Calculated properties

Crystal; Symmetry; System; Theory; Result
tetragonal niobium monosulfide; I41md; -; DFT (PBEsol); "lowest zone-center optical phonon frequency (negative if imaginary) 161.6 cm⁻¹; 300 K lattice-scattering resistivity in the basal plane 25.39 micro-ohm cm; phonon contribution to the c-axis resistivity at 300 K 47.32 micro-ohm cm; electron-phonon mass enhancement parameter λ 0.677; average distance an electron travels between collisions at 300 K 3.861 nm"
monoclinic RbAg2AuS2 (rubidium silver gold sulfide); C2/m; under biaxial strain of +1.6% in the (010) plane, other dimensions fixed; DFT (PBEsol); "lowest zone-center optical phonon frequency (negative if imaginary) 41.26 cm⁻¹; mean clamped-ion dielectric constant 5.396; static refractive index n(0) averaged over directions 2.323"
trigonal TaWS2Se2; P3m1; -; rVV10; lowest zone-center optical phonon frequency (negative if imaginary) 19.20 cm⁻¹
monoclinic Sn7S2Se2Te3; C2/m; -; DFT (PBEsol); lowest zone-center optical phonon frequency (negative if imaginary) -26.64 cm⁻¹